{"formula": "Mg6PtAu2", "sg": "P-62m", "xc": "r2SCAN meta-GGA", "minimum Mg–Pt interatomic distance [Å]": 2.66, "minimum Mg–Au interatomic distance [Å]": 2.71}
{"formula": "NaTlCd2Br6", "sg": "C2/c", "xc": "r²SCAN+rVV10", "minimum Cd–Br interatomic distance [Å]": 2.55, "minimum Na–Br interatomic distance [Å]": 2.87, "minimum Tl–Br interatomic distance [Å]": 3.18}
{"formula": "Ba2ScPuO6", "sg": "P-1", "xc": "r2SCAN meta-GGA", "minimum Sc–O interatomic distance [Å]": 2.11, "minimum Pu–O interatomic distance [Å]": 2.13, "minimum Ba–O interatomic distance [Å]": 2.80}
{"formula": "O6ReSr2Zn", "sg": "#87", "xc": "r2SCAN meta-GGA", "minimum Re–O interatomic distance [Å]": 1.90, "minimum Zn–O interatomic distance [Å]": 2.07, "minimum Sr–O interatomic distance [Å]": 2.60}
{"formula": "Al13Ru4", "sg": "#12", "xc": "r2SCAN meta-GGA", "minimum Ru–Al interatomic distance [Å]": 2.45, "Al–Al nearest-neighbor distance [Å]": 2.59}
{"formula": "Ca2Ge3Ir2Zn", "sg": "#8", "xc": "r2SCAN meta-GGA", "minimum Ir–Ge interatomic distance [Å]": 2.48, "minimum Ir–Zn interatomic distance [Å]": 2.59, "minimum Ca–Ir interatomic distance [Å]": 2.92}
{"formula": "C9H11Cd2NO13", "sg": "#2", "xc": "r²SCAN+rVV10", "minimum H–O interatomic distance [Å]": 0.98, "minimum H–C interatomic distance [Å]": 1.08, "minimum C–O interatomic distance [Å]": 1.25, "minimum N–C interatomic distance [Å]": 1.33, "C–C nearest-neighbor distance [Å]": 1.39, "minimum Cd–O interatomic distance [Å]": 2.26}
{"formula": "Fe6Ta5Ti", "sg": "#71", "xc": "r2SCAN meta-GGA", "minimum Ta–Fe interatomic distance [Å]": 2.63, "minimum Ti–Fe interatomic distance [Å]": 2.63}